Simulation summary

We ran r2SCAN+D3(BJ) on Nb substituting for Ta (12-fold site) in Ta3B4 in Immm (1 in 15) and found that its density of states within about 0.4 eV of the Fermi energy is 0.257 states/eV per atom.